Computed values

1. hexagonal WSeTe (space group #186), neutral W-on-Te antisite (W_Te), 24-atom cell, from the pure elements: PET-OMat-S (machine-learned potential) (remark: doubtful: it includes the strain energy of another functional's geometry) ΔE_f 4.4 eV
2. trigonal Si3GeSn2 (space group #156), neutral Sn vacancy (V_Sn) (site 2 of 2), 24-atom cell, from the pure elements: PET-OMAD-S (machine-learned potential) ΔE_f -0.1 eV
3. rhombohedral HfZrCN (space group #160), neutral Hf vacancy (V_Hf), 28-atom cell, from the pure elements: PET-OMAD-S (machine-learned potential) ΔE_f 6.0 eV
4. orthorhombic ZrTiSi4 (space group #22), neutral interstitial C atom (C_i), 36-atom cell, from the pure elements: PET-OMat-S (machine-learned potential) ΔE_f 2.0 eV